{"formula": "LiYB₄H₁₆", "sg": "P-42m", "case": "neutral hydrogen vacancy (V_H) (site 2 of 3), 44-atom cell, from the pure elements", "xc": "rMS-RPBEl", "remark": "doubtful: it includes the strain energy of another functional's geometry", "energy of formation [eV]": 1.71}